Within DFT-r2SCAN, an O atom (bonded to 1 In and 2 Ga; 2.77 Å from the defect) at an O vacancy holding one H (charge -1; as H on metal; the missing O was bonded to 1 In, 1 Ga and 2 Zn; nearest metals Zn at 1.8 Å, In at 2.0 Å, Ga at 2.2 Å, Zn at 2.3 Å and In at 3.4 Å) in amorphous InGaZnO4 (cooled at 270 K/ps) (remark: such values missed their lab check; a learned potential made the glass; it may ionize in a larger cell; metals trap two of the electrons, and in HSE06 such forms are almost never as stable as charge +1; includes a lasting rearrangement of the glass) is found to have a ¹⁷O quadrupolar coupling constant C_Q of 5.61 MHz and an electric field gradient asymmetry parameter of 0.59.
Within r²SCAN with HSE06 band edges, Ti on the Hf site in baddeleyite-type HfO2 (remark: a further charge may be stable; this method missed its lab check) is found to have a max. stable charge state q of 0.00 e and a lowest charge state that is stable of -2 e.
Cleavage on the (100) plane of PtAl2 (space group Fm-3m) (fluorite-type structure, with a stepped cut in a cell of 4.17 × 8.34 Å) was studied in PBEsol on rescaled r²SCAN geometries (remark: not checked against measurements), where its relaxed work of separation W_sep for the lowest-energy structure found with r2SCAN (both surfaces combined) equals 3.43 J/m².
Zn on the Al site in w-AlN (spin-polarized, total moment 2 μB at charge state +1 and 1 μB at charge state 0) was studied in DD-r²SCAN (remark: such values missed their lab check), where its vertical emission energy for radiative capture of an electron by the defect in charge state +1 equals 5.34 eV and its vertical optical ionization energy, hole to the valence band, initial charge state +1 equals 1.31 eV.
The O–O complex (O_i–O_i) in sapphire (Al2O3) (charge -1, spin 1/2, about C1 symmetry, nucleus: O with 3 Al at 1.80 to 1.86 Å, 2.19 Å from the atom with the most spin) was studied in DD-PBE0 on HSE06 geometries (remark: this charge is never the stable one), where its ¹⁷O isotropic hyperfine coupling constant equals -14.9 MHz, its electron–nuclear dipolar coupling constant T for ¹⁷O (A∥ = A_iso + 2T) equals -8.97 MHz, its CQ(¹⁷O) equals 4.06 MHz and its net spin within the atom's Voronoi cell equals 0.046 electrons.
the reaction CH3I* → CH3* + I* on Si-terminated TaSi2(10-12) was studied in r²SCAN+rVV10//rev-vdW-DF2 (remark: not checked against measurements; the surface itself rearranges), where its ΔE of reaction with adsorbates at infinite separation equals -1.89 eV.
A B atom (bonded to 3 O) of gaseous trimethoxyborane (B(OMe)3) (free gas-phase molecule) was studied in r²SCAN on r²SCAN+rVV10 geometries, where its ground-state QTAIM charge of B equals 2.35 e and its Bader charge on core-ionised B, counting the hole's positive charge equals 2.08 e.
Within r²SCAN+rVV10//rev-vdW-DF2, SiCH3 adsorbed on Ni-terminated δ-Ni2Si(100) (axes b < a < c) (remark: the same calculation in rev-vdW-DF2 missed its lab check) is found to have a formation energy (gas-phase references: CH4, SiH4, H2) of -0.89 eV.
Within transition-state theory on rev-vdW-DF2//r²SCAN+rVV10, the reaction [C5H4N]* + MoO2Cl2 → Cl* + [C5H4N]MoO2Cl* at a full inhibitor layer of pyridine (bound by pyridine → C5H4N* + ½ H2; 4.7 per nm²) on bare Cu(111) (1.48 nm² cell, gas at 10 Pa) (remark: not checked against measurements; from a constrained structure, not a true saddle; the adsorbed precursor is ionized, so this holds only at about one per cell; the product can fall back, so it assumes a further step that takes 1 s; with estimated vibrations) is found to have a log10(r_net / s⁻¹) per site at 250 °C, competing reactions neglected of -19.0, a log10(r_net / s⁻¹) per site at 400 °C, competing reactions neglected of -17.6 and a log10(r_net / s⁻¹) per site at 550 °C, competing reactions neglected of -16.7.
the reactant complex of the gas-phase reaction HfCpCl3 + SiH3OH → Hf(OSiH3)Cl3 + CpH (singlet; second reactant: a molecular model of a lone silanol, in its smallest model; surface modeled: silica) was studied in PBE0-D3(BJ)//ωB97X-D3(BJ) (remark: not checked against measurements), where its enthalpy at 298 K with respect to the infinitely separated reactants equals -42.2 kJ/mol.
gaseous RuO2H⁻ (anion of: hydridodioxoruthenium) was studied in ωB97M-V//ωB97X-D3(BJ), where its spin multiplicity of the lowest electronic state equals 1.
Within PBE0-D3(BJ), gaseous Cu(hfac)2(OH2) (hfac: hexafluoroacetylacetonato) is found to have a closest Cu-O separation between the central atom and its ligands of 1.925 Å, a longest Cu-O bond length, centre to ligand of 2.363 Å, a partial charge on the central Cu from IAO population analysis of 1.32 e and a central-atom Cu charge from Bader charge analysis of 1.31 e.